First-principles data

When amorphous oxide of indium, magnesium and zinc, metal atomic ratio 3:1:2 is calculated with DD-PBE0 (remark: a learned potential made the glass; larger cells give narrower gaps), the calculated energy gap including band-tail states is 2.94 eV.